When a F–Li defect pair (F_{i}–Li_{Zn}) in monoclinic InGaZnO4 (P2/m, monoclinic) (Ga and Zn ordered in rows, charge -1, spin 1/2, about C1 symmetry, nucleus: Zn with 5 O at 1.97 to 2.12 Å, 2.12 Å from the atom with the most spin) is calculated with PBEsol on HSE06 geometries (remark: the isotropic part lacks core polarization), the ⁶⁷Zn isotropic hyperfine interaction A_iso is -15.4 MHz and the Zn-67 anisotropic HFCC A_dip (A∥ = A_iso + 2A_dip) is 2.10 MHz.